Simulation summary

## film of P4/nmm SnO(001) on Cmc2$_{1}$ K$_{2}$Se$_{3}$(010)
r2SCAN+rVV10 results
interface separation energy: 0.360 J/m^2
smallest cross-interface atomic separation: 2.61 Å
potential step due to the interface dipole: 0.181 eV

## film of Im$\bar{3}$m Ta(110) on P6$_{3}$/mmc Pm(0001)
r2SCAN+rVV10 results
interface separation energy: 3.01 J/m^2
smallest cross-interface atomic separation: 3.01 Å
contact potential difference Φ(Ta) − Φ(Pm): 1.70 eV